LAK on r2SCAN geometries gives an O atom (bonded to 1 In and 2 Ga; 3.11 Å from the defect) at interstitial H (charge -1; as a hydroxyl; nearest metals Ga at 2.6 Å, In at 2.7 Å, Ga at 2.8 Å, Ga at 3.1 Å and Ga at 3.2 Å) in amorphous In-Ga mixed oxide with a molar In-to-Ga ratio of 1:5 (remark: such values missed their lab check; a learned potential made the glass; metals trap two of the electrons, and in HSE06 such forms are almost never as stable as charge +1; includes a lasting rearrangement of the glass) a C_Q (e²qQ/h) of ¹⁷O of 4.19 MHz.